[HSE06] LiMn₁₁Ge₁₁O₃₂(CO₄) [#1] (remark: the magnetic order is undecided): max. atomic moment = 4.23 Bohr magnetons, magnetization = 0.07 T, magnetic energy difference ΔE = E_other − EFM (lowest-energy other order) = -20 meV per magnetic atom
[r2SCAN] rosiaite-type manganese(II) antimonate, (0001) face (remark: may be polar): specific surface energy = 1.65 J/m²
[r2SCAN] CaYSiBO₆ [#8]: total magnetic moment per atom = 0.00 μB per atom
[r2SCAN] Pt₅Cd₃ [#139]: atomic volume = 16.5 Å³/atom
[PBEsol] CrRuP [#189]: mass per unit volume = 8.05 g/cm³, energy relative to competing phases = 43 meV/atom, N(EF) = 0.48 per eV per atom
[r²SCAN+rVV10] AsS₃ [#199]: mass per unit volume = 1.78 g/cm³, cohesive energy (E_coh) = 3.02 eV/atom
[r2SCAN] V5Ru [Cmmm]: atomic volume = 13.2 Å³/atom
[optB86b-vdW] RhBi2 [P-1], (100) surface: work function Φ = 3.95 eV
[r²SCAN+rVV10] Cd₄ZnBe₃S₈ [#5]: electron Fröhlich coupling constant α = 0.66, binding energy of the large electron polaron = 28.3 meV, electron large-polaron effective mass = 0.279 m₀, Fröhlich polaron coupling constant αh of valence-band holes = 1.16, static relative permittivity εs entering the polaron model = 8.8, average LO phonon energy = 43 meV
[HSE06+D3] Cd₅(SH)₂S₃BrCl [#31]: calculated direct gap Eg^dir = 2.33 eV, calculated Eg^SOC = 2.33 eV, mass per unit volume = 4.26 g/cm³, energy relative to competing phases = 31 meV/atom
[r²SCAN+U] CuMg15Ni16O32 [I4/mmm]: E_f = -2.08 eV/atom
[r²SCAN+rVV10] NaZn3GaS5 [P213]: mass per unit volume = 3.79 g/cm³, energy relative to competing phases = 50 meV/atom, cohesive energy (E_coh) = 3.45 eV/atom